| Crystal | Symmetry | Case | Theory | Remark | Result |
|---|---|---|---|---|---|
| ScAlGe (100) surface | Cmcm | 5.9 Å thick film | HSE06 | - | theoretical band gap 0.00 eV |
| In2Al5P4As3 | R3m | point defect V_{In}[0] (site 2 of 2), relative to the pure elements, supercell of 42 atoms | HSE06 | doubtful: it includes the strain energy of another functional's geometry | formation energy 3.23 eV |
| Fe3Al2B2 | Cmmm | (110) surface, 5.7 Å film | r2SCAN | doubtful | work function 4.54 eV |
| Sr2ZnO3 | C2/c | point defect Ga_{Zn}, sublattice concentration 1/4 | MACE-MPA-0 (machine-learned potential) | - | substitution energy -0.62 eV |